Q: What does rev-vdW-DF2 give for a nanosheet of HfSe$_{4}$Ta (space group P2/m, #10) (2 monolayers)?
A: The density of electronic states g(E) within roughly 0.2 eV on either side of the Fermi level is 0.370 states/eV per atom.

Task: estimate the DFT (PBE) result for a film, in (100) orientation, of AlSb (thickness ≈ 14 Å) (remark: doubtful).
Answer: density of electronic states g(E) within roughly 0.2 eV on either side of the Fermi level 0.406 states/eV per atom